First-principles data

| crystal | space group | case | method | remark | result |
|---|---|---|---|---|---|
| Ta2Mo | P4/nmm, no. 129 | - | r²SCAN | - | electronic DOS in a window of about ±0.2 eV centered on the Fermi energy 0.838 states/eV per atom |
| MnRh2Al3 | P4/mmm, no. 123 | biaxial ε∥ = -0.75%, (001) plane | HSE06 | - | electronic DOS in a window of about ±0.2 eV centered on the Fermi energy 0.221 states/eV per atom; spin polarization around the Fermi energy -34.31 %; maximum atom-resolved spin moment 3.641 μ_B; energy relative to the unstrained structure 1.271 meV/atom; average in-plane normal stress (+ tensile, − compressive) -1.839 GPa |
| Ru2Ga3 | I4/mmm, no. 139 | in the unit cell of Ru2Al3 | LDA | - | electronic DOS in a window of about ±0.2 eV centered on the Fermi energy 0.450 states/eV per atom |
| Hf2Mn3Ir | R-3m, no. 166 | biaxial ε∥ = -2%, (11-20) plane | HSE06 | not the ground state | electronic DOS in a window of about ±0.2 eV centered on the Fermi energy 0.366 states/eV per atom; spin polarization around the Fermi energy 4.31 %; maximum atom-resolved spin moment 3.712 μ_B; energy relative to the unstrained structure 12.84 meV/atom; average in-plane normal stress (+ tensile, − compressive) -6.365 GPa |
| RhPdZnAl | P4mm, no. 99 | +3% [110] uniaxial strain, lateral dimensions fixed | rVV10 | - | electronic DOS in a window of about ±0.2 eV centered on the Fermi energy 0.336 states/eV per atom; Fermi-surface average of vF 5.624 10⁵ m/s; energy relative to the unstrained structure 9.584 meV/atom; axial stress under uniaxial loading (tensile positive) 7.119 GPa |
| Pt5GaP | P4/mmm, no. 123 | - | WC | - | electronic DOS in a window of about ±0.2 eV centered on the Fermi energy 0.152 states/eV per atom |
| PtAg5 | P-62m, no. 189 | - | LDA+SOC | - | electronic DOS in a window of about ±0.2 eV centered on the Fermi energy 0.336 states/eV per atom |
| GeSi6C | R3m | +1.6% uniaxial strain along [1-100] | r²SCAN | - | electronic DOS in a window of about ±0.2 eV centered on the Fermi energy 0.036 states/eV per atom; energy relative to the unstrained structure 2.351 meV/atom; axial stress under uniaxial loading (tensile positive) 2.591 GPa |
| KSmSe2 | R-3m, no. 166 | - | HSE06 | - | electronic DOS in a window of about ±0.2 eV centered on the Fermi energy 0.740 states/eV per atom; spin polarization around the Fermi energy 98.76 %; maximum atom-resolved spin moment 5.400 μ_B |
| Ir2In2B | Immm, no. 71 | pressurized to 1.5 GPa | GGA-PBEsol | - | electronic DOS in a window of about ±0.2 eV centered on the Fermi energy 0.320 states/eV per atom |
| CuAuGaBO4 | I-4, no. 82 | - | MS1 | - | electronic DOS in a window of about ±0.2 eV centered on the Fermi energy 0.637 states/eV per atom |
| SrSn2 | I41/amd, no. 141 | - | HSE06 | - | electronic DOS in a window of about ±0.2 eV centered on the Fermi energy 0.371 states/eV per atom |
| Ti2SSe2Te | P3m1 | - | rev-vdW-DF2 | - | electronic DOS in a window of about ±0.2 eV centered on the Fermi energy 0.409 states/eV per atom |
| Hf2Mo | Cmcm, no. 63 | +2% uniaxial deformation along [010] | optB86b-vdW | - | electronic DOS in a window of about ±0.2 eV centered on the Fermi energy 1.184 states/eV per atom |
| LuLaO2 | R-3m | - | r2SCAN+rVV10 | - | electronic DOS in a window of about ±0.2 eV centered on the Fermi energy 0.184 states/eV per atom |
| ZnPd2Cu | Fm-3m, no. 225 | in the unit cell of MgPd2Cu | WC | - | electronic DOS in a window of about ±0.2 eV centered on the Fermi energy 0.186 states/eV per atom; Fermi-surface average of vF 9.069 10⁵ m/s |